Calculated properties

r2SCAN predicts that a (101) film of Hf2Ni2Ga (about 12 Å thick (on the ordered crystal's own axes), with Pt for the outermost Ni) has a near-Fermi-level density of states (DOS, window half-width ≈ 0.2 eV) of 0.661 states/eV per atom.
r²SCAN+SOC predicts that TiTaMoRh in F-43m has a near-Fermi-level density of states (DOS, window half-width ≈ 0.2 eV) of 0.434 states/eV per atom and an average vF of 3.348 10⁵ m/s.
r2SCAN gives a (100)-oriented Au2Pd5Sb surface in #139 (thickness t = 8.2 Å) (remark: doubtful) a near-Fermi-level density of states (DOS, window half-width ≈ 0.2 eV) of 0.536 states/eV per atom.
PBEsol predicts that a (110) slab of NbO (niobium monoxide) (thickness of about 10 Å, with substitution of the outermost Nb by Ta) has a near-Fermi-level density of states (DOS, window half-width ≈ 0.2 eV) of 0.598 states/eV per atom.
PBEsol predicts that a (100)-oriented Ca2Ga2Sr surface in #139 (thickness t = 12.1 Å) has a near-Fermi-level density of states (DOS, window half-width ≈ 0.2 eV) of 0.959 states/eV per atom.
r2SCAN predicts that a (110)-oriented Hf2MnRh surface in #123 (thickness t = 11.2 Å) has a near-Fermi-level density of states (DOS, window half-width ≈ 0.2 eV) of 0.469 states/eV per atom, an electron spin polarization in an energy window around EF of -19.37 % and a largest on-site spin moment of 3.581 Bohr magnetons.
HSE06 predicts that a (001)-oriented MgRu6V5 surface in #71 (thickness t = 18.9 Å) has a near-Fermi-level density of states (DOS, window half-width ≈ 0.2 eV) of 0.627 states/eV per atom.
BEEF-vdW gives the (001) surface of Ta10W in C2/m (18.5 Å film) a near-Fermi-level density of states (DOS, window half-width ≈ 0.2 eV) of 1.263 states/eV per atom.